Compound	Symmetry	Theory	Heat of formation [eV per atom]	measured
zircon-type yttrium orthovanadate	-	DFT (r2SCAN)	-3.29	-
Al3PtLi2O6	R-3m, rhombohedral	DFT (PBEsol)	-2.53	-
Zn3SiO5	P2_1, monoclinic	DFT (r2SCAN)	-2.10	-
Ti3O2N2	Cmmm, orthorhombic	DFT (r2SCAN)	-2.44	-
SrAlGeO6B	P-3, trigonal	DFT (r2SCAN)	-2.73	-
germania	Pbcn, orthorhombic	DFT (r2SCAN)	-1.79	GeO2 (amorphous): formation enthalpy -539.39 kJ/mol (298 K)
HfMo2O5	Cmcm	r2SCAN+U	-2.54	-
Bi2SnSb2	P-3m1, trigonal	DFT (r2SCAN)	0.02	-
Be4Cu	I4/m, tetragonal	DFT (r2SCAN)	-0.05	-
gallium bismuthide	P4/nmm, tetragonal	r2SCAN+rVV10	0.08	-
Sn3CoF3	Im-3, cubic	r2SCAN+rVV10	-1.58	-
GaZnEuSi5As2	P-3m1, trigonal	DFT (r2SCAN)	-0.37	-
AlCrB	Cmcm, orthorhombic	DFT (r2SCAN)	-0.33	-
InSb2Se4I	C2/m	DFT (r2SCAN)	-0.42	-
ScPt2Pb	P63/mmc	DFT (r2SCAN)	-0.75	-
GaBe2LiO4	I-42m, tetragonal	DFT (r2SCAN)	-2.50	-